Computed values

At the r2SCAN on r2SCAN+rVV10 geometries level, a freestanding ZrO2 membrane with (001) faces and 6 cation layers, derived from the monoclinic P21/c polymorph (2×1 cell, bare faces, 1 beryllium in place of zirconium and 1 oxygen vacancy per 54 Å² cell, dopants in the middle layers) (remark: not checked against measurements; the doped film is only metastable) shows a dopant solution energy per Be atom, wurtzite BeO consumed and monoclinic ZrO2 released of 2.419 eV per Be and an abs. change in face-to-face E_vac offset (doped vs. undoped) of 0.27 eV.